{"formula": "pristine Mo(110)", "case": "surface Mo atom (bonded to H and 10 Mo, and to C of the adsorbate; level with the adsorbate-free surface's top heavy atom) beside the adsorbed product of the step OMe* → H2C=O* + H* (earlier: OMe is adsorbed alone), coverage 0.89 per nm²", "xc": "r2SCAN on r2SCAN+rVV10 geometries", "remark": "the product may have lower forms", "Bader charge of Mo (ground state) [e]": 0.13, "Bader charge of Mo (with the core hole, counting its charge) [e]": -0.30}